First-principles data

We ran HSE06 on a (170)-oriented surface of orthorhombic zirconium sulfide (ZrS<sub>3</sub>) [Cmcm] (S termination above S, Zr, S, S, S, S, Zr, S and Zr, from the bulk band edges) and found that its valence band maximum below the vacuum level is 6.35 eV.
When the (100) surface of baddeleyite-type NbON [P21/c] (ending in O over Nb, from the bulk band edges) is calculated with HSE06, the valence band maximum below the vacuum level is 7.78 eV.
We ran HSE06 on a (100)-oriented surface of monoclinic La<sub>3</sub>AsO<sub>3</sub> [C2/m] (O termination above La, from the bulk band edges) and found that its E<sub>vac</sub> − E<sub>CBM</sub> is 1.17 eV.
When a Cr atom occupying a Mg lattice site (Cr<sub>Mg</sub>) in tetragonal magnesium mercury selenide (MgHgSe<sub>2</sub>) [P-4m2] (in the growth that favours it most) is calculated with r2SCAN+rVV10 with HSE06 band edges (remark: further charges may be stable), the defect formation energy at mid-gap is 1.01 eV.
When a (011)-oriented surface of orthorhombic calcium indium antimonide (Ca<sub>11</sub>InSb<sub>9</sub>) [Iba2] (Ca termination above Ca, Sb, CaInSb<sub>2</sub>, 2 Ca, Sb, Sb, Ca, Ca and Sb and, on the other side, Sb termination above 3 Ca, Sb, Sb and CaSb) is calculated with r2SCAN+rVV10, the mean surface excess energy per unit area is 0.84 J m-2 and the average isotropic surface stress (positive = tensile) is 0.6 N/m.
We ran HSE06 on a vanadium atom occupying a Nb lattice site in cubic strontium aluminum niobium oxide (Sr<sub>2</sub>AlNbO<sub>6</sub>) [Fm-3m] and found that its (2+/0) thermodynamic transition level above the valence band edge is 0.51 eV, its (2+/0) thermodynamic transition level below the conduction band edge is 4.00 eV, its (0/−) thermodynamic transition level above the valence band edge is 2.11 eV, its (0/−) thermodynamic transition level below the conduction band edge is 2.40 eV, its (−/2−) thermodynamic transition level above the valence band edge is 3.18 eV and its (−/2−) thermodynamic transition level below the conduction band edge is 1.33 eV.
We ran r2SCAN with HSE06 band edges on a Se-site vacancy (V<sub>Se</sub>) in tetragonal Al<sub>2</sub>GeSe [I-42d] (remark: further charges may be stable) and found that its (2+/0) thermodynamic transition level above the valence band edge is 0.62 eV, its (2+/0) thermodynamic transition level below the conduction band edge is 1.19 eV, its (0/2−) thermodynamic transition level above the valence band edge is 1.35 eV and its (0/2−) thermodynamic transition level below the conduction band edge is 0.46 eV.
When the Dy self-interstitial (Dy<sub>i</sub>) in orthorhombic Dy<sub>2</sub>OS<sub>2</sub> [Pnma] is calculated with r2SCAN with HSE06 band edges, the N<sub>unpaired</sub> (excluding 4f, q = +3) is 0.00 and the N<sub>unpaired</sub> (excluding 4f, q = +2) is 1.
When a Ca-site vacancy (V<sub>Ca</sub>) in rhombohedral Ca<sub>8</sub>AsP<sub>3</sub>I<sub>4</sub> [R-3m] (site 6c at 0 0 0.27) is calculated with r2SCAN+rVV10 with HSE06 band edges, the PL band width W(300 K) for electron capture by the -1 state is 0.33 eV.
When interstitial Zr in La2Zr2O7 [C2/m] is calculated with r2SCAN with HSE06 band edges (remark: further charges may be stable), the E<sub>ZPL</sub> (hole capture, initial charge +3) is 3.16 eV, the lattice relaxation energy for hole capture by the +3 charge state is 0.90 eV, the mean energy of the phonons coupled to hole capture by a centre of charge +3 is 66 meV, the lower-bound Huang-Rhys factor for capture of a hole by the defect with charge +3 is 13.6, the classical NMP hole-capture barrier (initial charge state +3) is 1.43 eV and the photoluminescence peak energy for radiative recombination of a valence-band hole with the defect in charge state +3 is 2.27 eV.
When the (118) surface of TiAl3 [I4/mmm] (ending in TiAl3 over TiAl3) is calculated with r2SCAN, the outward displacement of the outermost Ti atoms relative to the slab centre is -0.09 angstrom.
When a (201)-oriented surface of orthorhombic magnesium palladium oxide (Mg<sub>2</sub>PdO<sub>4</sub>) [Cmmm] (O termination above Mg<sub>2</sub>PdO<sub>2</sub>) is calculated with r2SCAN, the surface formation energy is 1.29 J m-2.
We ran r2SCAN on a statistically disordered mixed crystal of Nb<sub>x</sub>Ti<sub>1−x</sub>NiP (x = 0.75) [Pnma] and found that its formation energy is -0.97 eV per atom.
We ran r2SCAN on a (010)-oriented surface of triclinic Mn-Ga-Al compound Mn<sub>4</sub>GaAl [P-1] (half a layer of Al termination above Mn) and found that its E<sub>vac</sub> − E<sub>F</sub> is 4.17 eV.
When the (100) surface of PdSn3 [Cmce] (ending in 2 Sn over Pd) is calculated with r2SCAN, the isotropic part of the surface stress tensor (positive for tension) is 1.9 N/m.
When a Li–C defect pair (Li<sub>i</sub>–C<sub>O</sub>) in monoclinic HfO<sub>2</sub> [P2<sub>1</sub>/c] is calculated with PBE0, the (+/0) thermodynamic transition level above the valence band edge is 3.02 eV and the (0/−) thermodynamic transition level above the valence band edge is 3.22 eV.